HSE06//r²SCAN+rVV10 gives the reaction HF(g) → HF(surface, split or whole) on hydroxylated bixbyite Y2O3(111), with 3.1 bridging OH per nm², after adsorbing 4.1 HF per nm² (1.94 nm² cell) (remark: not checked against measurements) a mean ΔE$_{rxn}$ from zero up to this coverage of -2.02 eV and an incremental reaction energy, averaged from 3.1 per nm² up to this coverage of -1.90 eV.
r²SCAN with semicore states predicts that a Ga atom (bonded to 5 O at 1.84 to 2.17 Å) in indium gallium oxide (amorphous, 1 In per 5 Ga) (sample 1, generated by quenching, no defect introduced) (remark: such values missed their lab check; a learned potential made the glass; the sign means little, as η is near 1) has a NQCC C_Q for Ga-71 of -27.4 MHz.